{"compound": "hexagonal Ru", "space_group": "P6_3/mmc", "system": "(0001) cleavage through a layer of substitutional Ta on Ru sites, Ta areal density 7.9 nm⁻², i.e. 1 per 2 in-plane primitive cells, uncharged cell, interlayer spacing 2.13 Å at the cut", "method": "PBEsol on rescaled r2SCAN geometries", "remark": "not checked against measurements", "relaxed work of separation W_sep (both surfaces combined) [J/m2]": 5.90}